Simulation summary

Formula; Symmetry; Case; Functional; Remark; Result
RhAuS2(01-15) surface; R-3m, No. 166; a half layer of Au termination above S, from the bulk band edges; hybrid DFT (HSE06); -; electron affinity 4.47 eV
hexagonal La2O3; -; O–Y complex (O_i–Y_La); hybrid DFT (HSE06); -; "binding energy (positive if they attract) (Y_La(0) + O_i(0) → Y_La–O_i(0)) 0.24 eV; binding energy (positive if they attract) (Y_La(0) + O_i(-2) → Y_La–O_i(-2)) 0.22 eV"
half-Heusler NbRuSb; F-43m; (111) surface, ending in Nb over Ru; DFT (r2SCAN); -; work function 3.40 eV
AlInCu2Te4; I-42m, No. 121; In-on-Cu antisite, defect formation energy minimized over growth conditions; r2SCAN+rVV10 with HSE06 band edges; further charges may be stable; formation energy with Fermi level at valence band top (charge +2) -0.08 eV
2H-WSe2; -; Li interstitial; DD-RSH-CAM; -; "transition level above valence band (+1/0) 1.46 eV; transition level below conduction band (+1/0) 0.06 eV"
BaAsSe3; P21/c, No. 14; substitutional P impurity at the Se site, on the 4e position, fractional coordinates 0.36, 0.5, 0.27; r2SCAN+rVV10 with HSE06 band edges; -; emission width at 300 K (electron capture at charge 0) 0.34 eV
Ti2VO4; Fdd2; (010) surface, ending in 2 O over Ti2V; r2SCAN+U; -; surface energy 1.37 J/m2
Cu2RhHf(101) surface; I4/mmm, No. 139; Cu termination above Rh; DFT (r2SCAN); -; work function 4.38 eV
y-Y2Si2O7; -; substitutional Mg impurity at the Y site; hybrid DFT (HSE06); further charges may be stable; "transition level above valence band (0/-1) 1.04 eV; transition level below conduction band (0/-1) 6.03 eV"
Ni5Sr6O15(10-11) surface; R32, No. 155; SrO termination above Ni, from the bulk band edges; r2SCAN+U; -; ionization energy 4.38 eV
ZnAlAsS; R3m; S vacancy; r2SCAN with HSE06 band edges; further charges may be stable; "zero phonon line (electron capture at charge +2) 1.33 eV; relaxation energy (electron capture at charge +2) 0.68 eV; mean phonon energy (electron capture at charge +2) 17 meV; lower bound on the Huang Rhys factor (electron capture at charge +2) 40.9; classical barrier to nonradiative capture (electron capture at charge +2) 0.15 eV; emission peak if radiative (electron capture at charge +2) 0.65 eV"
MgCdTe2; Pmn21; Ni on Mg's site, in the growth that favours it most; r2SCAN+rVV10 with HSE06 band edges; -; formation energy with Fermi level in mid gap 0.93 eV
BaGeOF4; Pbcm, No. 57; vacant Ba site; r2SCAN with HSE06 band edges; -; "zero phonon line (electron capture at charge -1) 3.93 eV; relaxation energy (electron capture at charge -1) 1.65 eV; mean phonon energy (electron capture at charge -1) 53 meV; lower bound on the Huang Rhys factor (electron capture at charge -1) 31.1; classical barrier to nonradiative capture (electron capture at charge -1) 0.79 eV; emission peak if radiative (electron capture at charge -1) 2.28 eV"
SrZnSn(PO4)2; P-1; In on Sn's site; r2SCAN with HSE06 band edges; -; emission width at 300 K (electron capture at charge 0) 0.73 eV
Cu2InAlSe4; I-42m; interstitial H, in the growth that favours it most; r2SCAN with HSE06 band edges; -; "formation energy with Fermi level at valence band top (charge +1) 1.08 eV; formation energy with Fermi level at valence band top (charge -1) 2.83 eV"
half-Heusler ScAuSn; F-43m; (311) surface, ending in half a plane of Au over Sn, from the bulk band edges; DFT (r2SCAN); -; electron affinity 4.00 eV
LiTiF5; C2/c; interstitial H, in the growth that favours it most; r2SCAN with HSE06 band edges; -; "formation energy with Fermi level at valence band top (charge +1) -3.81 eV; formation energy with Fermi level at valence band top (charge 0) 1.46 eV; formation energy with Fermi level at valence band top (charge -1) 7.69 eV"
Al3PdNiCoZr3(11-21) surface; P-6, No. 174; CoPd termination above Zr and, on the other side, NiAl termination above Zr; DFT (r2SCAN); -; "mean surface energy 1.90 J/m²; mean tensile surface stress averaged over directions 1.8 N/m"
NaBH4; P42/nmc; Ca on Na's site, in equilibrium with the phases into which the crystal would decompose; r2SCAN with HSE06 band edges; -; "formation energy with Fermi level at valence band top (charge +1) -3.71 eV; formation energy with Fermi level at valence band top (charge 0) 2.74 eV; formation energy with Fermi level at valence band top (charge -1) 9.92 eV"
WHfMn2O8(010) surface; Cmmm, No. 65; 2 O termination above Mn2HfWO4, from the bulk band edges; r2SCAN+U; -; ionization energy 6.95 eV
PtRh3Ge4(001) surface; Pm, No. 6; Ge termination above Pt; DFT (r2SCAN); -; work function 4.61 eV
AlSr3P3; Cmce, No. 64; substitutional Li impurity at the Sr site, Wyckoff site 8f, x = 0, y = 0.17, z = 0.15, optimal growth conditions for forming this defect; r2SCAN+rVV10 with HSE06 band edges; further charges may be stable; "formation energy with Fermi level at valence band top (charge +1) 2.46 eV; formation energy with Fermi level at valence band top (charge 0) 1.74 eV; formation energy with Fermi level at valence band top (charge -1) 2.13 eV"
LaI3(021) surface; Cmcm, No. 63; I termination above La; r2SCAN+rVV10; -; surface energy 0.19 J/m2
FeAl3; P42/mnm; (101) surface, ending in half a plane of Al over Al and Al, from the bulk band edges; DFT (r2SCAN); -; ionization energy 4.18 eV